At the OFR2 level, α-rhombohedral boron (+2.4% biaxial strain in the (0001) plane, other dimensions held) shows a ΔE vs. the undeformed cell of 13.09 meV atom⁻¹ and an average in-plane stress (tensile positive) of 11.71 GPa.
At the PET-OMAD-S+D3(BJ) (machine-learned potential) level, rhombohedral tungsten disulphide (+1.2% uniaxial strain along [1-100]) shows a ΔE vs. the undeformed cell of 1.605 meV atom⁻¹ and a uniaxial stress σ (positive in tension) of 2.739 GPa.
According to DFT-LDA, chalcopyrite cadmium germanium phosphide (+1% biaxial strain in the (001) plane, other dimensions held) has a ΔE vs. the undeformed cell of 2.136 meV atom⁻¹ and an average in-plane stress (tensile positive) of 1.681 GPa.
According to PET-OMAD-S (machine-learned potential), monoclinic Cu<sub>2</sub>CdSnS<sub>2</sub>Se<sub>2</sub> in C2, No. 5 (-0.75% biaxial strain in the (001) plane) has a ΔE vs. the undeformed cell of 0.568 meV atom⁻¹ and an average in-plane stress (tensile positive) of -0.569 GPa.
At the CHGNet 0.3.0 (machine-learned potential) level, cubic aurous sulfide (Au<sub>2</sub>S) in Pn-3m, No. 224 (-0.8% uniaxial strain along [111]) shows a ΔE vs. the undeformed cell of 0.008 meV atom⁻¹ and a uniaxial stress σ (positive in tension) of 0.042 GPa.
At the GFN1-xTB (tight binding) level, tetragonal ordered Ga<sub>0.5</sub>Al<sub>0.5</sub>P in P-4m2, No. 115 (-2.4% biaxial strain in the (110) plane, other dimensions held) shows a ΔE vs. the undeformed cell of 12.05 meV atom⁻¹ and an average in-plane stress (tensile positive) of -3.960 GPa.
At the DFT (PBEsol) level, CsCdTlCl6 in P312 (-1.5% biaxial strain in the (0001) plane) shows a ΔE vs. the undeformed cell of 1.400 meV atom⁻¹ and an average in-plane stress (tensile positive) of -0.441 GPa.
According to DFT (PBEsol), 21R-silicon carbide in R3m, No. 160 (+3.6% uniaxial strain along [1-100], other dimensions held) has a ΔE vs. the undeformed cell of 19.65 meV atom⁻¹ and a uniaxial stress σ (positive in tension) of 16.50 GPa.